DFT results

Q: What does r2SCAN+rVV10 give for bis(ethylcyclopentadienyl)ruthenium adsorbed on a full inhibitor layer of benzotriazole (bound by benzotriazole + OH* → C6H4N3* + H2O; 2.1 per nm²) on OH-terminated amorphous SiO2 (4.1 OH nm⁻²) (in-plane cell area 1.45 nm²) (remark: not checked against measurements; one patch of a glass that a learned potential made; the slab has a lower form)?
A: The energy change on adsorption of the intact molecule (negative if bound) is -1.05 eV.

Q: What does optB88-vdW//r2SCAN+rVV10 give for bis(acetylacetonato)dioxomolybdenum adsorbed on a full inhibitor layer of acetylacetone (enol) (bound by Hacac + NH2* → C5H7O2* + NH3; 3.4 per nm²) on non-crystalline Si3N4 with 4.3 surface NH2 and 4.3 surface NH per square nanometer (in-plane cell area 1.16 nm²) (remark: not checked against measurements; crowded by its periodic images; one patch of a glass that a learned potential made; the slab has a lower form)?
A: The energy change on adsorption of the intact molecule (negative if bound) is -1.33 eV.

Q: What does RPBE//r2SCAN+rVV10 give for 1-hexene adsorbed on bare W(110) (1.13 nm² cell) (remark: not checked against measurements)?
A: The energy change on adsorption of the intact molecule (negative if bound) is -0.64 eV.

Q: What does rev-vdW-DF2//r2SCAN+rVV10 give for bis(ethylcyclopentadienyl)ruthenium adsorbed on a full inhibitor layer of chlorotrimethylsilane (bound by SiMe3Cl → SiC3H8Cl* + ½ H2; 1.9 per nm²) on bare (0001) face of ruthenium (in-plane cell area 1.57 nm²) (remark: not checked against measurements)?
A: The energy change on adsorption of the intact molecule (negative if bound) is -0.89 eV.